{"compound": "Fe_5 cluster adsorbed on the α-cristobalite SiO2(101) surface at a coverage of 4.9 single silanols/nm²", "system": "non-reacted adsorption configuration", "method": "r2SCAN+rVV10", "remark": "this method missed its lab check; may include a change of the surface itself; rests on an intact structure that is metastable against reacting with the surface; the flat form may be barely stable, or a saddle; the flat form isn't level", "total energy difference, heaped or upright configuration minus flat-lying configuration [eV]": -2.30}
{"compound": "6-atom Re cluster on the Ag(111) surface", "system": "non-reacted adsorption configuration", "method": "RPBE", "remark": "the same calculation in r2SCAN+rVV10 missed its lab check", "total energy difference, heaped or upright configuration minus flat-lying configuration [eV]": -1.91}
{"compound": "a 6-atom Bi cluster on monolayer MoTe2", "system": "unreacted with the surface", "method": "rev-vdW-DF2", "remark": "the same calculation in r2SCAN+rVV10 missed its lab check; the flat form isn't level", "total energy difference, heaped or upright configuration minus flat-lying configuration [eV]": -1.57}
{"compound": "6-atom Zn cluster on TiN(111) capped by 1 ML F occupying the N sites of the following layer", "system": "non-reacted adsorption configuration", "method": "PBEsol", "remark": "the same calculation in r2SCAN+rVV10 missed its lab check; a larger cell may hold a lower, longer shape; an idealized termination", "total energy difference, heaped or upright configuration minus flat-lying configuration [eV]": -0.36}
{"compound": "Co_6/m-WO3(001) (clean surface)", "system": "non-reacted adsorption configuration", "method": "rev-vdW-DF2", "remark": "the same calculation in r2SCAN+rVV10 missed its lab check; may include a change of the surface itself; an atom lies within the surface; the flat form isn't level", "total energy difference, heaped or upright configuration minus flat-lying configuration [eV]": -0.89}
{"compound": "adsorbed Pd 5-mer on clean rutile-type TiO2(110)", "system": "non-reacted adsorption configuration", "method": "rev-vdW-DF2", "remark": "the same calculation in r2SCAN+rVV10 missed its lab check; depends on the slab's thickness", "total energy difference, heaped or upright configuration minus flat-lying configuration [eV]": -0.91}
{"compound": "6-atom Nb cluster on the Pt(111) surface", "system": "non-reacted adsorption configuration", "method": "r2SCAN+rVV10", "remark": "this method missed its lab check; the program warned about an electronic state", "total energy difference, heaped or upright configuration minus flat-lying configuration [eV]": 0.62}
{"compound": "Fe_6/h-BN monolayer", "system": "non-reacted adsorption configuration", "method": "rev-vdW-DF2", "remark": "the same calculation in r2SCAN+rVV10 missed its lab check", "total energy difference, heaped or upright configuration minus flat-lying configuration [eV]": -1.87}
{"compound": "Mo_5 on clean IrO2(110)", "system": "non-reacted adsorption configuration", "method": "PBEsol", "remark": "the same calculation in r2SCAN+rVV10 missed its lab check; rests on an intact structure that is metastable against reacting with the surface; the thin slab distorts", "total energy difference, heaped or upright configuration minus flat-lying configuration [eV]": -0.33}
{"compound": "cluster of 4 aluminum atoms on hydroxylated monoclinic HfO2(-111) with terminal and bridging OH densities of 2.3 and 2.3 per nm²", "system": "non-reacted adsorption configuration", "method": "r2SCAN+rVV10", "remark": "this method missed its lab check; the flat form isn't level", "total energy difference, heaped or upright configuration minus flat-lying configuration [eV]": -0.05}
{"compound": "a 3-atom Fe cluster on monolayer MoSe2", "system": "unreacted with the surface", "method": "PBEsol", "remark": "the same calculation in r2SCAN+rVV10 missed its lab check; rests on an intact structure that is metastable against reacting with the surface; the flat form isn't level", "total energy difference, heaped or upright configuration minus flat-lying configuration [eV]": -0.06}
{"compound": "supported Fe_4 on the bare CoSi2(111) surface terminated by the Si-Co-Si trilayer", "system": "non-reacted adsorption configuration", "method": "r2SCAN+rVV10", "remark": "this method missed its lab check; its magnetic state differs between methods; the flat form isn't level", "total energy difference, heaped or upright configuration minus flat-lying configuration [eV]": 3.17}
{"compound": "Bi_6 on clean RuO2(110)", "system": "non-reacted adsorption configuration", "method": "RPBE", "remark": "the same calculation in r2SCAN+rVV10 missed its lab check; a larger cell may hold a lower, longer shape; the slab's magnetism may be an artefact", "total energy difference, heaped or upright configuration minus flat-lying configuration [eV]": 0.04}
{"compound": "3-atom antimony cluster supported on monolayer SnS2 in the 1T phase", "system": "non-reacted adsorption configuration", "method": "rev-vdW-DF2", "remark": "the same calculation in r2SCAN+rVV10 missed its lab check", "total energy difference, heaped or upright configuration minus flat-lying configuration [eV]": 0.93}
{"compound": "Rh_6/m-ZrO2(-111) (clean surface)", "system": "non-reacted adsorption configuration", "method": "PBEsol", "remark": "the same calculation in r2SCAN+rVV10 missed its lab check; the program warned about an electronic state", "total energy difference, heaped or upright configuration minus flat-lying configuration [eV]": -1.51}
{"compound": "6-atom Re cluster on the Ta(110) surface", "system": "non-reacted adsorption configuration", "method": "r2SCAN+rVV10", "remark": "this method missed its lab check", "total energy difference, heaped or upright configuration minus flat-lying configuration [eV]": 2.04}